Simulation summary

According to harmonic transition-state theory on optB88-vdW//rev-vdW-DF2, SiH2OC(CH3)(CHC(CH3)(O))(a) → SiHOC(CH3)(CHC(CH3)(O))(a) + H(a) on CoSi2 (111) with Si termination (remark: the same calculation in rev-vdW-DF2 missed its lab check on barriers; no saddle, as the path falls straight to the products) has a base-10 logarithm of the forward reaction rate constant in s⁻¹ at 200 °C of 13.0, a base-10 logarithm of the forward reaction rate constant in s⁻¹ at 300 °C of 13.1, a base-10 logarithm of the forward reaction rate constant in s⁻¹ at 400 °C of 13.1 and a log10 of the reverse rate coefficient in s⁻¹ per surface site at 300 °C, for unit coverages of the reacting species of 10.1. According to harmonic transition-state theory on r2SCAN+rVV10//rev-vdW-DF2, *MoF5 + *SiH3 → *MoF4 + *SiH3F on Si-terminated tetragonal-phase MoSi2(112) (remark: the same calculation in rev-vdW-DF2 missed its lab check on barriers; no saddle, as the path falls straight to the products; further bonds break past the saddle) has a log10 of the forward rate coefficient in s⁻¹ per surface site at 200 °C, for unit coverages of the reactants of 2.8, a log10 of the forward rate coefficient in s⁻¹ per surface site at 300 °C, for unit coverages of the reactants of 4.3, a log10 of the forward rate coefficient in s⁻¹ per surface site at 400 °C, for unit coverages of the reactants of 5.4 and a log10 of the reverse rate coefficient in s⁻¹ per surface site at 300 °C, for unit coverages of the reacting species of 6.0. According to harmonic transition-state theory on RPBE//rev-vdW-DF2, the SiCH3* + H* -> CH4* + Si* step on the Ni(111) slab has a log10 of the forward rate coefficient in s⁻¹ per surface site at 200 °C, for unit coverages of the reactants of -10.3, a log10 of the forward rate coefficient in s⁻¹ per surface site at 300 °C, for unit coverages of the reactants of -6.2, a log10 of the forward rate coefficient in s⁻¹ per surface site at 400 °C, for unit coverages of the reactants of -3.3 and a log10 of the reverse rate coefficient in s⁻¹ per surface site at 300 °C, for unit coverages of the reacting species of -2.7. At the harmonic transition-state theory on r2SCAN+rVV10//rev-vdW-DF2 level, the dissociation of adsorbed CH2CHOH into adsorbed CH2COH and H on Rh(111) (remark: the same calculation in rev-vdW-DF2 missed its lab check on barriers; the slab's lower magnetic state isn't used) shows a base-10 logarithm of the forward reaction rate constant in s⁻¹ at 200 °C of 10.6, a base-10 logarithm of the forward reaction rate constant in s⁻¹ at 300 °C of 11.1, a base-10 logarithm of the forward reaction rate constant in s⁻¹ at 400 °C of 11.5, a log10 of the reverse rate coefficient in s⁻¹ per surface site at 300 °C, for unit coverages of the reacting species of 7.3 and a log10 of the reactive sticking coefficient at 300 °C of 0.0. At the harmonic transition-state theory on r2SCAN+rVV10//rev-vdW-DF2 level, the HBr* + O* -> OH* + Br* step on the W(110) slab (remark: the same calculation in rev-vdW-DF2 missed its lab check on barriers; no saddle, as the path falls straight to the products) shows a log10 of the forward rate coefficient in s⁻¹ per surface site at 200 °C, for unit coverages of the reactants of 13.0, a log10 of the forward rate coefficient in s⁻¹ per surface site at 300 °C, for unit coverages of the reactants of 12.8, a log10 of the forward rate coefficient in s⁻¹ per surface site at 400 °C, for unit coverages of the reactants of 12.7 and a log10 of the reverse rate coefficient in s⁻¹ per surface site at 300 °C, for unit coverages of the reacting species of 2.6. At the harmonic transition-state theory on RPBE//rev-vdW-DF2 level, the surface reaction Mo(acac)2(ads) + H(ads) → Mo(acac)(ads) + Hacac(ads) on Mo(321) (Hacac: acetylacetone (enol), acac: acetylacetonate) (remark: a much lower path may exist; DFT didn't follow the whole path) shows a log10 of the forward rate coefficient in s⁻¹ per surface site at 200 °C, for unit coverages of the reactants of -6.9, a log10 of the forward rate coefficient in s⁻¹ per surface site at 300 °C, for unit coverages of the reactants of -3.1, a log10 of the forward rate coefficient in s⁻¹ per surface site at 400 °C, for unit coverages of the reactants of -0.4 and a log10 of the reverse rate coefficient in s⁻¹ per surface site at 300 °C, for unit coverages of the reacting species of -4.1. At the harmonic transition-state theory on rev-vdW-DF2 level, Ni(C2H5)Cl* → Ni(C2H4)Cl* + H* on Al/Ni-terminated NiAl(110) (remark: this method missed its lab check on barriers; the barrier may be too low, as DFT didn't follow the whole path) shows a base-10 logarithm of the forward reaction rate constant in s⁻¹ at 200 °C of 8.4, a base-10 logarithm of the forward reaction rate constant in s⁻¹ at 300 °C of 9.2, a base-10 logarithm of the forward reaction rate constant in s⁻¹ at 400 °C of 9.7 and a log10 of the reverse rate coefficient in s⁻¹ per surface site at 300 °C, for unit coverages of the reacting species of 7.1. According to harmonic transition-state theory on rev-vdW-DF2, the dissociation of adsorbed CH3NCH2 into adsorbed CH2NCH2 and H on Ir(111) (remark: this method missed its lab check on barriers) has a base-10 logarithm of the forward reaction rate constant in s⁻¹ at 200 °C of 5.3, a base-10 logarithm of the forward reaction rate constant in s⁻¹ at 300 °C of 6.7, a base-10 logarithm of the forward reaction rate constant in s⁻¹ at 400 °C of 7.6, a log10 of the reverse rate coefficient in s⁻¹ per surface site at 300 °C, for unit coverages of the reacting species of 6.7 and a log10 of the reactive sticking coefficient at 300 °C of 0.0.